Computed values

Within r2SCAN, Ba2SrAl2O6 (C2/m) is found to have a mean distance between the aluminum site and the 3 closest atoms of 1.699 Å.
Within r2SCAN, Al2O5SrZn (C2) is found to have a mean distance between the aluminum site and the 3 closest atoms of 1.766 Å.